First-principles data

Formula  Space group  System  Functional  Remark  Result
alpha-quartz silica  -  B_Si-Al_Si, charge-state-specific ground-state geometry  DFT-r2SCAN  the pair may not be bound; not checked against measurements  lowest principal value of the elastic dipole (positive if it expands the crystal) (charge -2, Fermi level at the valence band top) -3.2 eV; middle principal value of the elastic dipole (positive if it expands the crystal) (charge -2, Fermi level at the valence band top) -2.5 eV; highest principal value of the elastic dipole (positive if it expands the crystal) (charge -2, Fermi level at the valence band top) 2.1 eV
baddeleyite-type hafnia  -  F_O-Ca_Hf, charge-state-specific ground-state geometry  DFT-HSE06  not checked against measurements  lowest principal value of the elastic dipole (positive if it expands the crystal) (charge -1, Fermi level at the valence band top) 6.5 eV; middle principal value of the elastic dipole (positive if it expands the crystal) (charge -1, Fermi level at the valence band top) 8.2 eV; highest principal value of the elastic dipole (positive if it expands the crystal) (charge -1, Fermi level at the valence band top) 14.8 eV
α-aluminum oxide  -  Zr_Al-Cl_O, charge-state-specific ground-state geometry  DD-r2SCAN  the supercell may bias an open shell's anisotropy; not checked against measurements  lowest principal value of the elastic dipole (positive if it expands the crystal) (charge +1, Fermi level at the valence band top) 29.9 eV; middle principal value of the elastic dipole (positive if it expands the crystal) (charge +1, Fermi level at the valence band top) 39.5 eV; highest principal value of the elastic dipole (positive if it expands the crystal) (charge +1, Fermi level at the valence band top) 45.7 eV
Si (silicon)  -  Te_Si-N_Si, charge-state-specific ground-state geometry  DFT-r2SCAN  -  lowest principal value of the elastic dipole (positive if it expands the crystal) (charge +1, Fermi level at the valence band top) -12.7 eV; middle principal value of the elastic dipole (positive if it expands the crystal) (charge +1, Fermi level at the valence band top) -12.7 eV; highest principal value of the elastic dipole (positive if it expands the crystal) (charge +1, Fermi level at the valence band top) 9.2 eV
rutile tin dioxide  -  Sb_Sn-In_Sn, charge-state-specific ground-state geometry  DFT-HSE06  not checked against measurements  lowest principal value of the elastic dipole (positive if it expands the crystal) (charge 0) 1.4 eV; middle principal value of the elastic dipole (positive if it expands the crystal) (charge 0) 1.6 eV; highest principal value of the elastic dipole (positive if it expands the crystal) (charge 0) 2.3 eV
4H-SiC  P63mc  F on C's site next to Ge on Si's site, in its lowest form at each charge  DFT-HSE06  not checked against measurements  lowest principal value of the elastic dipole (positive if it expands the crystal) (charge +3, Fermi level at the valence band top) 0.7 eV; middle principal value of the elastic dipole (positive if it expands the crystal) (charge +3, Fermi level at the valence band top) 14.7 eV; highest principal value of the elastic dipole (positive if it expands the crystal) (charge +3, Fermi level at the valence band top) 16.8 eV